First-principles data

When adsorption of N2 on fluorinated anatase TiO2(101) bearing 5.2 terminal and 5.2 bridging F per nm² (molecular adsorption, coverage 0.86 nm⁻²) is calculated with r2SCAN+rVV10, the shortest nonbonded distance from N of the adsorbed species to Ti of the substrate surface is 3.82 Å and the largest adsorption-induced change in N-N bond length is 0.000 Å.